Simulation summary

Calculations on Nb substituting for Mo in MoCu [P4/mmm] (1 in 16) with r2SCAN meta-GGA yield an energy of substitution of -0.3 eV.